Simulation summary

At the HSE06@PBE level, MgSnO2 in P4mm shows a calculated E_gap of 2.29 eV. At the PBEsol level, CrB-type nickel monoboride shows a calculated E_gap of 0.00 eV. When it is measured, the band gap is 0 eV (metallic, no gap). At the optB88-vdW level, Al4TeSeS2 in P3m1 shows a calculated E_gap of 0.51 eV. At the HSE06@PBE level, Y2CdSe4 in Fd-3m (at 1.5 GPa) shows a calculated E_gap of 1.41 eV. At the LDA level, V4GeSi7 in C2 shows a calculated E_gap of 0.00 eV. At the PBEsol level, HfTiO4 (hafnium titanate) in C2/m ((001) biaxial strain, ε = +2.4%) shows a calculated E_gap of 2.76 eV. As measured, HfTiO4 (orthorhombic, Pbcn) has an optical gap of 3.42 eV (nanostructure, nanocrystalline sputtered film, allowed indirect transition, optical transmission). According to PBE, KLiTe in P4/nmm (+2% biaxial strain in the (001) plane, other dimensions held) has a calculated E_gap of 2.33 eV. At the PBE+D3 level, rock-salt calcium sulfide in Fm-3m shows a calculated E_gap of 2.33 eV. Experimentally, CaS (Fm-3m) has a band gap of 4.43 eV (NaCl type, single crystal, 2 K, indirect, X conduction band to Gamma valence band).